DFT results

formula  space group  case  theory  surface formation energy [J m⁻²]
NbGe  #198  (110) surface  r2SCAN  1.67